Calculated properties

Task: estimate the r2SCAN on HSE06 geometries result for Cu on Al's site in α-Al2O3 [R-3c] (charge +1, spin 1/2, about C1 symmetry, nucleus: Cu with 6 O at 1.86 to 1.99 Å, part of the defect and with the most spin).
Answer: integrated spin magnetization in the atom's Voronoi volume 0.483 electrons

Q: What does PBE0-D3(BJ) give for the gas-phase reaction Rh(EtCp)(CO)2 → Rh(CO)2 + EtCp (remark: not checked against measurements)?
A: The reaction enthalpy at 298 K is 357.4 kJ/mol and the entropy of reaction at 298 K and 1 bar is 207 J/(mol K).

Task: estimate the RPBE//rev-vdW-DF2 result for the reaction Co(acac)3(g) + 1/2 H2(g) + 2 SiH4(g) → CoSi2(s) + 2 CH2CO(g) + 5 C2H4(g) + CO(g) + 3 H2O(g) (acac: acetylacetonate) (remark: this method missed its lab check, putting depositions too far uphill).
Answer: ΔE_elec of reaction 2.35 eV, free energy change of the reaction at 200 °C, 1 bar of each gas -3.67 eV, free energy change of the reaction at 300 °C, 1 bar of each gas -4.91 eV and free energy change of the reaction at 400 °C, 1 bar of each gas -6.13 eV

Task: estimate the HSE06 on r2SCAN+rVV10 geometries result for tetragonal (P42/nmc) Hf0.5Zr0.5O2 with S on 3.12% of the anion sites (0 GPa, Hf16Zr16O62S2 quasirandom supercell, single configuration) (remark: not checked against measurements; the tetragonal cell is distorted, and is tetragonal only on average).
Answer: calculated bandgap (counting any defect levels) 4.24 eV